Simulation summary

We ran r2SCAN+rVV10 on the band of the symmetric N-C stretch of CH2 bonded to C and N (mixed with the N-Si stretch of SiH2 bonded to N and O; rock of CH3 bonded to C; the lower in wavenumber of 2 such; one mode per cell) at the reacting site before the step O-H* + O-SiH2(NEt2)* → (O)2SiH2* + HNEt2 (earlier: SiH2(NEt2)2 binds at O-H and loses NEt2 as HNEt2) on amorphous InGaZnO$_{4}$ with 6.9 OH/nm² (1.2 nm² cell) (remark: such values missed their lab check in r2SCAN+rVV10; one small patch, and a learned potential made the glass) and found that its vibrational frequency in the harmonic approximation is 662 cm^-1.
When an ordered monolayer of the thiol C6H6S (R-SH → RS* + H*, R = phenyl, H* on a surface anion) on bare tetragonal SrTiO3(001), TiO2-ended (3.3 molecules per nm², 1 per cell) is calculated with r2SCAN+rVV10 on rev-vdW-DF2 geometries (remark: not checked against measurements), the monolayer formation energy per molecule from the uncoated substrate and the vapor (negative values favorable) is -1.69 eV.
When interstitial H in amorphous In-Ga-Mg oxide (In:Ga:Mg = 1:1:1) (154-atom sample no. 2) is calculated with HISS (remark: a learned potential made the glass; the activation energy is too high, to judge by measurements on In-Ga-Zn oxides), the long-range diffusion barrier relative to the most stable site, q = +1 is 1.19 eV.
When a shorted capacitor of polar (Pca21) Hf0.5Zr0.5O2 (001) between W(110) electrodes (8 cation planes thick, ordered alloy, bcc W strained to fit the film, single domain, polarization counted from cubic fluorite, with Ge in place of all the outermost cations at its top interface, polarized toward the top interface) is calculated with PBEsol on r2SCAN+rVV10 geometries (remark: not checked against measurements; an interface reacted), the E$_{z}$ in the film (+z along the out-of-plane polarization) is -0.3 MV/cm.
We ran r2SCAN on r2SCAN+rVV10 geometries on a nonpolar o-phase (Pbcn) ZrO$_{2}$ (010) film with 6 layers of metal ions and vacuum on both sides (indexed on a 5.0 × 5.6 × 5.2 Å cell, with 1 H2O taken up on each face per 26 Å² cell) (remark: not checked against measurements; the Pbcn crystal isn't quite a minimum; it may have no barrier to the lower form; sensitive to the arrangement of H; only metastable) and found that its unsigned vacuum potential jump ΔV$_{vac}$ between opposite faces is 0.01 eV.
We ran r2SCAN+rVV10 with HSE06 band edges on interstitial Pd in As$_{2}$Se$_{3}$ (space group C2/m, #12) (in the growth that favours it most, with chemical potentials relative to the elements of -0.9 eV for Pd) (remark: a lower state may be missing; not checked against measurements) and found that its defect formation energy at the valence band maximum (q = +2) is 0.72 eV, its defect formation energy at the valence band maximum (q = +1) is 0.99 eV, its defect formation energy at the valence band maximum (q = 0) is 1.25 eV and its defect formation energy at mid-gap is 1.25 eV.
When Sn on Al's site in Ga7AlAs8 (space group F-43m) (an ordered alloy) is calculated with HSE06 + a hydrogenic model with r2SCAN's band mass (remark: spin-orbit coupling matters here, and is left out; this method missed its lab check), the (+/0) donor level above the valence band is 1.48 eV and the (+/0) donor level below the conduction band is 0.00 eV.
We ran r2SCAN+rVV10 on the band of the symmetric Mo-O stretch of O bonded to Hf and Mo (one mode per cell) at the reacting site before the step O-H* + O-MoO2Cl* → (O)2MoO2* + HCl (earlier: MoO2Cl2 binds at O-H and loses Cl as HCl) on hydroxylated ($\bar{1}$11) face of monoclinic-phase HfO$_{2}$ with singly coordinated OH at 2.3 nm⁻² and bridging OH at 2.3 nm⁻² (1.3 nm² cell) (remark: not checked against measurements; other bonds also changed, which the equation doesn't show) and found that its integrated IR absorption intensity per cell, polarised along the surface normal is 62 km/mol.
We ran r²SCAN on interstitial Au in fluorite CaF$_{2}$ (remark: the guest may have taken a host atom's site) and found that its d$_{NN}$(Au–F) at q = +3 is 1.93 Å, its d$_{NN}$(Au–F) at q = +2 is 2.08 Å and its d$_{NN}$(Au–Ca) at q = -1 is 2.55 Å.
When dissociation of adsorbed Si$_{2}$H$_{6}$ into SiH$_{3}$SiH$_{2}$* and H* on Si-terminated WSi$_{2}$(112) (tetragonal phase) bearing 4.8 CH$_{3}$ per nm² (1.24 nm² cell) is calculated with harmonic transition-state theory on rev-vdW-DF2 (remark: this method missed its lab check on clean surfaces' barriers), the log₁₀ of the forward rate constant k$_{f}$ (s⁻¹) at 200 °C is 3.3, the log₁₀ of the forward rate constant k$_{f}$ (s⁻¹) at 300 °C is 4.6, the log₁₀ of the forward rate constant k$_{f}$ (s⁻¹) at 400 °C is 5.5 and the common logarithm of the reaction probability per surface collision from the gas phase at 300 °C, layer blocking not included is -8.8.
When gaseous GeH2(OCH3)2 is calculated with ωB97X-D3(BJ), the dipole moment μ is 0.17 D.
When O vacancy in the vicinity of the a-SiO$_{2}$/a-La$_{2}$O$_{3}$ interface (5.8 Å into the amorphous SiO2 from interface 2, at a site bonded to 2 Si) is calculated with TASK (remark: one site in one model; shallow levels aren't counted; includes a wider rearrangement of the stack), the equilibrium trap charge state with E$_{F}$ at E$_{v}$ of a-La$_{2}$O$_{3}$ is 2 e and the stable charge q with the Fermi energy at the amorphous La$_{2}$O$_{3}$ conduction-band edge is 0.00 e.
When the ligand transfer F* + AlCl(CH3)2 → Cl* + AlF(CH3)2, which hands Cl to a top Cd atom (originally bonded to 7 F) on CdF$_{2}$ (111) (1.50 nm² cell) is calculated with r2SCAN+rVV10 (remark: not checked against measurements), the energy of the most strongly bound state found relative to the separated reactants is -3.02 eV and the energy of the separated products relative to the most strongly bound state found is 2.04 eV.
When polar orthorhombic Hf$_{0.5}$Zr$_{0.5}$O$_{2}$ (space group 29) with cation-site Ba at 3.12% and compensating O vacancies on 1.56% of the O sublattice ((001) film at 0% biaxial strain, one quasi-random Zr16Hf15BaO63 cell, uniform polarization reversal through the tetragonal structure) is calculated with r²SCAN (remark: not checked against measurements; the tetragonal structure is no minimum here, so the path may pass by others), the ΔE$_{sw}$ (switching barrier) is 65.8 meV per formula unit, the energy of the polarization-reversed state with respect to the starting state, for a fixed dopant arrangement is 47.9 meV per formula unit and the ferroelectric polarization P$_{s}$ along c, half of the total reversal 2P_s is 45.4 μC/cm2.
When the surface reaction MoO$_{2}$(CH$_{3}$)I_ads → MoO$_{2}$I_ads + CH$_{3}$_ads over Mo(111) is calculated with RPBE//rev-vdW-DF2 (remark: the top lies below the separated reactants or products), the reaction barrier measured from the adsorbed reactant is -0.02 eV.
We ran r²SCAN on a Zn atom (neighbours O at 1.94, 2.01 and 2.10 Å; H at 1.58 Å; nearest metal Zn at 2.73 Å; 1.58 Å from the defect) at interstitial H (charge -1; as H on metal; nearest metals Zn at 1.6 Å, In at 2.6 Å, Zn at 2.7 Å, Ga at 3.1 Å and Zn at 3.1 Å) in amorphous InGaZnO_x (In/Ga/Zn molar ratio 5/1/6) (remark: such values missed their lab check; a learned potential made the glass; usually not the lowest form at this charge; includes a lasting rearrangement of the glass) and found that its ⁶⁷Zn NQCC (C_Q) is -23.4 MHz and its electric-field-gradient (EFG) asymmetry η is 0.80.
When an O atom (neighbours Ga at 1.91 Å (which has 4 O), Ga at 1.95 Å (4 O), Ga at 2.05 Å (5 O), Ga at 2.23 Å (5 O); 2.84 Å from the defect) at an O vacancy with one H 2.1 Å away (charge -1; as H on metal; the missing O was bonded to 3 Ga; the metals nearest to the vacant site are Ga at 1.7 Å, In at 1.7 Å, Ga at 2.7 Å, Ga at 3.3 Å and Ga at 3.4 Å) in amorphous oxide of In and Ga in the atomic ratio 1:1 is calculated with r²SCAN (remark: such values missed their lab check; a learned potential made the glass; metals trap two of the electrons, and in HSE06 such forms are almost never as stable as charge +1; includes a lasting rearrangement of the glass), the C_Q(¹⁷O) is 3.51 MHz and the electric-field-gradient (EFG) asymmetry η is 0.65.
When a Tc dopant on an In site in InP (charge 0, atom: In with 4 P at 2.56 to 2.60 Å, 4.1 Å from the defect) is calculated with r2SCAN ΔSCF (remark: such values missed their lab check, which had only other elements; one k-point can split like atoms by about 0.3 eV), the ΔBE(In 3d) vs. defect-free bulk is -0.11 eV, the In 3d BE shift due to initial-state effects, relative to the perfect lattice is -0.03 eV and the final-state contribution to the In 3d core-level shift relative to the perfect crystal is -0.08 eV.
We ran r²SCAN on amorphous In$_{2}$O$_{3}$ containing an F_i defect (charge -1, as a fluoride ion, with F bonded to In at 2.17 Å, In at 2.19 Å, In at 2.59 Å) (remark: a learned potential made the glass) and found that its highest harmonic frequency from a partial Hessian of the defect atoms only is 391 cm^-1 and its Bader effective charge of that F is -0.80 e.
When the Al-H pair (Al$_\text{La}$–H$_\text{i}$) in hexagonal La$_{2}$O$_{3}$ (space group P$\bar{3}$m1, #164) (charge +1, C1 but nearly Cs symmetry, local vibrational mode: the highest of 7, mainly a stretch of O-H) is calculated with r²SCAN, the H→D isotope shift of the defect's harmonic vibrational frequency is -974.9 cm^-1, the H/D wavenumber ratio in the harmonic approximation on deuteration of the defect is 1.374 and the Δω$_{harm}$ (¹⁶O → ¹⁸O at an O site 0.97 Å from the defect H) is -11.5 cm^-1.
We ran r²SCAN on an In atom (bonded to 6 O; 2.98 Å from the defect) at interstitial H (charge -1; as H on metal; nearest metals Ga at 1.6 Å, In at 2.3 Å, In at 3.0 Å, Ga at 3.4 Å and In at 3.5 Å) in amorphous In-Ga oxide (In:Ga = 3:1) (remark: not checked against measurements; a learned potential made the glass; usually not the lowest form at this charge; includes a lasting rearrangement of the glass; without the cell's charged background, about 0.2 eV higher per unit of positive charge; with the core hole its sign may differ) and found that its initial-state contribution to the In 1s binding energy shift from the average over In atoms in the defect-free film is -0.12 eV and its initial-state In 1s core-level binding energy shift relative to the same atom in the defect-free structure is 0.11 eV.
When one impact of a neutral 50 eV Ar atom on Si(100)-(2×1), with one F on each dimer atom (incident along the normal, aimed at a point 0.1 Å from the highest Si atom, on a line that passes 0.59 Å from F 1.5 Å above the top and 0.10 Å from Si at the top, slab at 0 K, depths below the host's highest atom, negative above it) is calculated with r2SCAN molecular dynamics (remark: one trajectory, not a mean), the lattice kinetic energy of the slab at time 25.8 fs is 30.11 eV, the lattice kinetic energy of the slab at time 34.4 fs is 31.86 eV, the lattice kinetic energy of the slab at time 73.3 fs is 30.44 eV, the lattice kinetic energy of the slab at time 114.2 fs is 14.24 eV, the lattice kinetic energy of the slab at time 149.9 fs is 11.16 eV and the lattice kinetic energy of the slab at time 203.9 fs is 14.07 eV.
When the reaction TiCl4(g) + 11/2 SiH4(g) → TiSi2(s) + 1/2 SiCl2(g) + 3 SiH3Cl(g) + 13/2 H2(g) is calculated with CCSD(T) with measured sublimation enthalpies and rev-vdW-DF2's formation energy of the solid, the ΔH(298 K) of reaction is -0.32 eV.
When thermal ALD of CuAl on Al/Cu-terminated η2-CuAl(001) (axes b < c < a) from Cu(acac)2, then AlH(CH3)2 (doses: 10 Pa for 2 s then 100 Pa for 10 s, with 5 s purges, acac: acetylacetonate) is calculated with a mean-field microkinetic model on r2SCAN+rVV10//rev-vdW-DF2 (worse than guessing on published processes) (remark: this model missed its lab check; growth from the precursor alone may be false; the precursor already loosens a ligand as it lands; the model has no sink for the precursor's carbon, so any that stays limits growth; saturation is unsure, as dense layers rebuild the surface; the cycles deposit an excess of the co-reactant's metal, off the film's composition, with solid Al2O3 favoured; the co-reactant alone keeps depositing its own metal; not yet steady), the net Al gain per ALD cycle at a substrate temperature of 300 °C is 8500 atoms/nm² and the net Cu gain per ALD cycle at a substrate temperature of 300 °C is 1.1 atoms/nm².